{"compound": "amorphous In-Ga-Zn oxide (In:Ga:Zn = 2:1:2)", "system": "Zn atom (bonded to 5 O; 3.06 Å from the defect) at interstitial H (charge -1; as H on metal; nearest metals Ga at 1.6 Å, Ga at 1.9 Å, Zn at 3.1 Å, In at 3.1 Å and Ga at 3.4 Å)", "method": "DFT (r2SCAN)", "remark": "not checked against measurements; a learned potential made the glass; usually not the lowest form at this charge; includes a lasting rearrangement of the glass; without the cell's charged background, about 0.2 eV higher per unit of positive charge; with the core hole its sign may differ", "Zn 1s binding energy shift in the initial-state approximation, relative to the Zn mean in the pristine film [eV]": -0.18, "defect-induced initial-state shift in the Zn 1s binding energy of the same atom [eV]": 0.01}
{"compound": "a-Ga-Zn-O (cation ratio Ga:Zn = 1:5)", "system": "Zn atom (bonded to 4 O; 3.41 Å from the defect) at an O vacancy (charge 0; the missing O was bonded to 1 Ga and 3 Zn; nearest metals Zn at 1.4 Å, Zn at 1.8 Å, Zn at 1.9 Å, Ga at 3.0 Å and Zn at 3.4 Å)", "method": "DFT (r2SCAN)", "remark": "not checked against measurements; a learned potential made the glass; includes a lasting rearrangement of the glass; with the core hole its sign may differ", "Zn 1s binding energy shift in the initial-state approximation, relative to the Zn mean in the pristine film [eV]": 0.12, "defect-induced initial-state shift in the Zn 1s binding energy of the same atom [eV]": -0.16}
{"compound": "a-In-Zn-O (cation ratio In:Zn = 1:5)", "system": "Zn atom (bonded to 4 O; 3.66 Å from the defect) (the lower in shift of 2 such) at an O vacancy holding one H (charge -1; as H on metal; the missing O was bonded to 1 In and 3 Zn; nearest metals Zn at 1.9 Å, Zn at 2.0 Å, Zn at 2.1 Å, In at 2.6 Å and Zn at 3.1 Å)", "method": "DFT (r2SCAN)", "remark": "not checked against measurements; a learned potential made the glass; metals trap two of the electrons, and in HSE06 such forms are almost never as stable as charge +1; without the cell's charged background, about 0.2 eV higher per unit of positive charge; with the core hole its sign may differ", "Zn 1s binding energy shift in the initial-state approximation, relative to the Zn mean in the pristine film [eV]": -0.20, "defect-induced initial-state shift in the Zn 1s binding energy of the same atom [eV]": -0.09}
{"compound": "amorphous multicomponent oxide with In, Ga and Zn cations in a mole ratio of 1:1:4", "system": "Zn atom (bonded to 4 O; 3.47 Å from the defect) (the lower in shift of 2 such) at an O vacancy (charge 0; the missing O was bonded to 2 Ga and 2 Zn; nearest metals Ga at 1.5 Å, Ga at 1.6 Å, Zn at 2.5 Å, Zn at 2.8 Å and Zn at 3.3 Å)", "method": "DFT (r2SCAN)", "remark": "not checked against measurements; a learned potential made the glass; includes a lasting rearrangement of the glass; with the core hole its sign may differ", "Zn 1s binding energy shift in the initial-state approximation, relative to the Zn mean in the pristine film [eV]": -0.19, "defect-induced initial-state shift in the Zn 1s binding energy of the same atom [eV]": -0.09}
{"compound": "amorphous InGaZnO4 (cooled at 3 K/ps)", "system": "Zn atom (bonded to 4 O; 2.67 Å from the defect) at an O vacancy with one H 4.4 Å away (charge +1; as H on metal; the missing O was bonded to 2 Ga and 1 Zn; the metals nearest to the vacant site are Ga at 1.8 Å, Ga at 2.0 Å, Zn at 2.7 Å, Zn at 2.9 Å and Zn at 3.2 Å)", "method": "DFT (r2SCAN)", "remark": "not checked against measurements; a learned potential made the glass; without the cell's charged background, about 0.2 eV higher per unit of positive charge; with the core hole its sign may differ", "Zn 1s binding energy shift in the initial-state approximation, relative to the Zn mean in the pristine film [eV]": -0.12, "defect-induced initial-state shift in the Zn 1s binding energy of the same atom [eV]": 0.26}
{"compound": "amorphous multicomponent oxide with In, Ga and Zn cations in a mole ratio of 10:1:1", "system": "Zn atom (bonded to 4 O; to 5 O without the defect; 2.91 Å from the defect) at an O vacancy holding two H (charge 0; as two H on metals; the missing O was bonded to 2 In and 1 Ga; nearest metals In at 1.8 Å, In at 2.1 Å, Ga at 2.9 Å, In at 3.2 Å and In at 3.5 Å)", "method": "DFT (r2SCAN)", "remark": "not checked against measurements; a learned potential made the glass; with the core hole its sign may differ", "Zn 1s binding energy shift in the initial-state approximation, relative to the Zn mean in the pristine film [eV]": 0.51, "defect-induced initial-state shift in the Zn 1s binding energy of the same atom [eV]": 0.39}
{"compound": "amorphous multicomponent oxide with In, Ga and Zn cations in a mole ratio of 1:3:6", "system": "Zn atom (bonded to 5 O; 3.63 Å from the defect) at interstitial H (charge -1; as H on metal; nearest metals Zn at 1.7 Å, Ga at 1.7 Å, Zn at 2.5 Å, Zn at 2.9 Å and Zn at 3.1 Å)", "method": "DFT (r2SCAN)", "remark": "not checked against measurements; a learned potential made the glass; usually not the lowest form at this charge; without the cell's charged background, about 0.2 eV higher per unit of positive charge; with the core hole its sign may differ", "Zn 1s binding energy shift in the initial-state approximation, relative to the Zn mean in the pristine film [eV]": -0.06, "defect-induced initial-state shift in the Zn 1s binding energy of the same atom [eV]": -0.03}
{"compound": "amorphous In-Zn oxide (In:Zn = 1:3)", "system": "Zn atom (bonded to 4 O; 2.66 Å from the defect) at interstitial H (charge +1; as a hydroxyl; nearest metals Zn at 2.2 Å, Zn at 2.3 Å, Zn at 2.5 Å, Zn at 2.7 Å and Zn at 2.7 Å)", "method": "DFT (r2SCAN)", "remark": "not checked against measurements; a learned potential made the glass; without the cell's charged background, about 0.2 eV higher per unit of positive charge; with the core hole its sign may differ", "Zn 1s binding energy shift in the initial-state approximation, relative to the Zn mean in the pristine film [eV]": 0.25, "defect-induced initial-state shift in the Zn 1s binding energy of the same atom [eV]": 0.33}
{"compound": "amorphous In-Ga-Zn oxide (In:Ga:Zn = 3:2:1)", "system": "Zn atom (bonded to 4 O; 2.35 Å from the defect) at an O vacancy holding one H (charge -1; as H on metal; the missing O was bonded to 2 In, 1 Ga and 1 Zn; nearest metals Ga at 2.1 Å, In at 2.1 Å, Zn at 2.5 Å, In at 2.5 Å and In at 3.6 Å)", "method": "DFT (r2SCAN)", "remark": "not checked against measurements; a learned potential made the glass; metals trap two of the electrons, and in HSE06 such forms are almost never as stable as charge +1; includes a lasting rearrangement of the glass; without the cell's charged background, about 0.2 eV higher per unit of positive charge; with the core hole its sign may differ", "Zn 1s binding energy shift in the initial-state approximation, relative to the Zn mean in the pristine film [eV]": 0.39, "defect-induced initial-state shift in the Zn 1s binding energy of the same atom [eV]": 0.14}
{"compound": "a-Ga-Zn-O (cation ratio Ga:Zn = 1:1)", "system": "Zn atom (bonded to 4 O; 2.57 Å from the defect) at interstitial H (charge +1; as a hydroxyl; nearest metals Ga at 2.4 Å, Zn at 2.6 Å, Ga at 2.7 Å, Zn at 2.9 Å and Ga at 3.1 Å)", "method": "DFT (r2SCAN)", "remark": "not checked against measurements; a learned potential made the glass; without the cell's charged background, about 0.2 eV higher per unit of positive charge; with the core hole its sign may differ", "Zn 1s binding energy shift in the initial-state approximation, relative to the Zn mean in the pristine film [eV]": 0.59, "defect-induced initial-state shift in the Zn 1s binding energy of the same atom [eV]": 0.34}
{"compound": "amorphous Ga-Zn oxide (Ga:Zn = 2:1)", "system": "Zn atom (bonded to 4 O; 3.87 Å from the defect) at interstitial H (charge -1; as H on metal; nearest metals Ga at 1.5 Å, Zn at 2.2 Å, Ga at 2.7 Å, Ga at 3.2 Å and Zn at 3.7 Å)", "method": "DFT (r2SCAN)", "remark": "not checked against measurements; a learned potential made the glass; usually not the lowest form at this charge; without the cell's charged background, about 0.2 eV higher per unit of positive charge; with the core hole its sign may differ", "Zn 1s binding energy shift in the initial-state approximation, relative to the Zn mean in the pristine film [eV]": 0.23, "defect-induced initial-state shift in the Zn 1s binding energy of the same atom [eV]": -0.13}
{"compound": "amorphous multicomponent oxide with In, Ga and Zn cations in a mole ratio of 2:1:3", "system": "Zn atom (bonded to 5 O; 3.27 Å from the defect) at an O vacancy holding one H (charge -1; as H on metal; the missing O was bonded to 2 In and 1 Ga; nearest metals Ga at 2.0 Å, In at 2.4 Å, In at 2.4 Å, Zn at 3.1 Å and Ga at 3.1 Å)", "method": "DFT (r2SCAN)", "remark": "not checked against measurements; a learned potential made the glass; it may ionize in a larger cell; metals trap two of the electrons, and in HSE06 such forms are almost never as stable as charge +1; includes a lasting rearrangement of the glass; without the cell's charged background, about 0.2 eV higher per unit of positive charge; with the core hole its sign may differ", "Zn 1s binding energy shift in the initial-state approximation, relative to the Zn mean in the pristine film [eV]": -0.35, "defect-induced initial-state shift in the Zn 1s binding energy of the same atom [eV]": -0.17}
{"compound": "amorphous In-Zn oxide (In:Zn = 1:1)", "system": "Zn atom (bonded to 4 O; to 5 O without the defect; 2.08 Å from the defect) at an O vacancy (charge +2; the missing O was bonded to 2 In and 2 Zn; nearest metals Zn at 2.1 Å, Zn at 2.2 Å, In at 2.3 Å, In at 2.8 Å and In at 3.3 Å)", "method": "DFT (r2SCAN)", "remark": "not checked against measurements; a learned potential made the glass; without the cell's charged background, about 0.2 eV higher per unit of positive charge; with the core hole its sign may differ", "Zn 1s binding energy shift in the initial-state approximation, relative to the Zn mean in the pristine film [eV]": 0.42, "defect-induced initial-state shift in the Zn 1s binding energy of the same atom [eV]": 0.57}
{"compound": "amorphous In-Zn oxide (In:Zn = 5:1)", "system": "Zn atom (bonded to 5 O; 2.13 Å from the defect) at an O vacancy (charge +2; the missing O was bonded to 3 In and 1 Zn; nearest metals Zn at 2.1 Å, In at 2.4 Å, In at 2.5 Å, In at 2.6 Å and In at 3.1 Å)", "method": "DFT (r2SCAN)", "remark": "not checked against measurements; a learned potential made the glass; without the cell's charged background, about 0.2 eV higher per unit of positive charge; with the core hole its sign may differ", "Zn 1s binding energy shift in the initial-state approximation, relative to the Zn mean in the pristine film [eV]": 0.03, "defect-induced initial-state shift in the Zn 1s binding energy of the same atom [eV]": 0.00}
{"compound": "a-Ga-Zn-O (cation ratio Ga:Zn = 1:2)", "system": "Zn atom (bonded to 4 O; 3.47 Å from the defect) at an O vacancy holding one H (charge +1; as H on metal; the missing O was bonded to 1 Ga and 3 Zn; nearest metals Ga at 1.8 Å, Zn at 2.0 Å, Zn at 2.3 Å, Zn at 3.1 Å and Ga at 3.4 Å)", "method": "DFT (r2SCAN)", "remark": "not checked against measurements; a learned potential made the glass; includes a lasting rearrangement of the glass; without the cell's charged background, about 0.2 eV higher per unit of positive charge; with the core hole its sign may differ", "Zn 1s binding energy shift in the initial-state approximation, relative to the Zn mean in the pristine film [eV]": 0.01, "defect-induced initial-state shift in the Zn 1s binding energy of the same atom [eV]": 0.05}
{"compound": "amorphous multicomponent oxide with In, Ga and Zn cations in a mole ratio of 2:3:1", "system": "Zn atom (bonded to 5 O; 3.76 Å from the defect) at an O vacancy (charge +2; the missing O was bonded to 2 In, 1 Ga and 1 Zn; nearest metals In at 2.3 Å, In at 2.6 Å, Zn at 2.7 Å, Ga at 2.7 Å and In at 3.4 Å)", "method": "DFT (r2SCAN)", "remark": "not checked against measurements; a learned potential made the glass; without the cell's charged background, about 0.2 eV higher per unit of positive charge; with the core hole its sign may differ", "Zn 1s binding energy shift in the initial-state approximation, relative to the Zn mean in the pristine film [eV]": 0.29, "defect-induced initial-state shift in the Zn 1s binding energy of the same atom [eV]": 0.22}